First-principles data

We ran r²SCAN+rVV10 on a B atom (bonded to 3 C, and to O of the surface) of intact adsorbed BMe3 on clean α-Al2O3(0001) slab (coverage 0.73 per nm²) and found that its shortest B–C bond length is 1.61 angstrom, its longest B–C bond is 1.72 angstrom, its B–O bond length to the surface is 1.67 angstrom and its height above the topmost non-hydrogen atom of the adsorbate-free surface is 1.7 angstrom.